Computed values

We ran DFT-r2SCAN on Al4 Sc1 Y5 (space group P4/mmm) and found that its CIELAB lightness is 80, its CIE 1976 a* coordinate is 1, its CIE 1976 b* coordinate is 1 and its chroma C* is 1.
When ZrRh3In2 (space group Cmmm) is calculated with DFT-r2SCAN, the CIELAB lightness is 73, the CIE 1976 a* coordinate is 1, the CIE 1976 b* coordinate is 1 and the chroma C* is 1.
When La6 P2 S3 Si1 (space group C2/m) is calculated with r2SCAN+rVV10, the CIELAB lightness is 56, the CIE 1976 a* coordinate is -2, the CIE 1976 b* coordinate is -8 and the chroma C* is 8.
We ran DFT-r2SCAN on Al11 Ti4 Zn1 (space group P4mm) and found that its CIELAB lightness is 80, its CIE 1976 a* coordinate is -3, its CIE 1976 b* coordinate is 5 and its chroma C* is 6.
We ran DFT-r2SCAN on Y6AlS4 (space group Cmcm) and found that its CIELAB lightness is 76, its CIE 1976 a* coordinate is 0.00, its CIE 1976 b* coordinate is 16 and its chroma C* is 16.
We ran DFT-r2SCAN on Ag1 Pd1 Pt1 (space group P3m1) and found that its CIELAB lightness is 85, its CIE 1976 a* coordinate is 0.00, its CIE 1976 b* coordinate is 7 and its chroma C* is 7.
We ran DFT-r2SCAN on Ru1 Y5 Zn4 (space group P4/mmm) and found that its CIELAB lightness is 75, its CIE 1976 a* coordinate is 0.00, its CIE 1976 b* coordinate is 3 and its chroma C* is 3.
When Sc4Rh3Pt (space group R-3m) is calculated with DFT-r2SCAN, the CIELAB lightness is 72, the CIE 1976 a* coordinate is 9, the CIE 1976 b* coordinate is 20 and the chroma C* is 22.
When Al20 V2 Y1 (space group Fd-3m) is calculated with DFT-r2SCAN, the CIELAB lightness is 85, the CIE 1976 a* coordinate is 0.00, the CIE 1976 b* coordinate is 2 and the chroma C* is 2.
When Ca2 Ge3 Li1 Pt4 (space group P-4m2) is calculated with DFT-r2SCAN, the CIELAB lightness is 77, the CIE 1976 a* coordinate is -1, the CIE 1976 b* coordinate is 9 and the chroma C* is 9.
We ran DFT-r2SCAN on In1 Pt6 Sc5 (space group Immm) and found that its CIELAB lightness is 76, its CIE 1976 a* coordinate is 4, its CIE 1976 b* coordinate is 26 and its chroma C* is 26.
We ran DFT-r2SCAN on Cu1 Ga8 Zn2 (space group C2/m) and found that its CIELAB lightness is 90, its CIE 1976 a* coordinate is 0.00, its CIE 1976 b* coordinate is -1 and its chroma C* is 1.
We ran DFT-r2SCAN on Au1 Mg2 Sr1 Zn1 (space group I4mm) and found that its CIELAB lightness is 88, its CIE 1976 a* coordinate is 1, its CIE 1976 b* coordinate is 1 and its chroma C* is 1.
When MnNiPtZn (space group I-4m2) is calculated with DFT-r2SCAN, the CIELAB lightness is 84, the CIE 1976 a* coordinate is 0.00, the CIE 1976 b* coordinate is 2 and the chroma C* is 2.
When Ag4 Ba1 Sb3 (space group P4/mmm) is calculated with r2SCAN+rVV10, the CIELAB lightness is 71, the CIE 1976 a* coordinate is -3, the CIE 1976 b* coordinate is -5 and the chroma C* is 6.
We ran DFT-r2SCAN on CaRhIr2B2 (space group Cmmm) and found that its CIELAB lightness is 74, its CIE 1976 a* coordinate is -4, its CIE 1976 b* coordinate is 4 and its chroma C* is 5.
When Ir1 Mg2 O8 Rh1 (space group Cmmm) is calculated with DFT-r2SCAN, the CIELAB lightness is 71, the CIE 1976 a* coordinate is 1, the CIE 1976 b* coordinate is 18 and the chroma C* is 18.
We ran DFT-r2SCAN on Bi1 Mg4 Ni1 (space group Immm) and found that its CIELAB lightness is 83, its CIE 1976 a* coordinate is 0.00, its CIE 1976 b* coordinate is 0.00 and its chroma C* is 1.
When Rh2Pt3 (space group I4/mmm) is calculated with DFT-r2SCAN, the CIELAB lightness is 91, the CIE 1976 a* coordinate is 0.00, the CIE 1976 b* coordinate is 3 and the chroma C* is 3.
When Ba1 Ga3 Zn1 (space group I4mm) is calculated with DFT-r2SCAN, the CIELAB lightness is 80, the CIE 1976 a* coordinate is 2, the CIE 1976 b* coordinate is 1 and the chroma C* is 3.
We ran DFT-r2SCAN on N6 Nb1 Zr5 (space group C2/m) and found that its CIELAB lightness is 94, its CIE 1976 a* coordinate is -2, its CIE 1976 b* coordinate is 8 and its chroma C* is 8.
When Ag3 Au1 Zn2 (space group C2/m) is calculated with DFT-r2SCAN, the CIELAB lightness is 93, the CIE 1976 a* coordinate is -1, the CIE 1976 b* coordinate is 10 and the chroma C* is 10.
When Ca2CuGa3 (space group Cm) is calculated with DFT-r2SCAN, the CIELAB lightness is 80, the CIE 1976 a* coordinate is -4, the CIE 1976 b* coordinate is 0.00 and the chroma C* is 4.
When Mn6CoRu (space group Cmmm) is calculated with DFT-r2SCAN, the CIELAB lightness is 80, the CIE 1976 a* coordinate is 0.00, the CIE 1976 b* coordinate is -1 and the chroma C* is 1.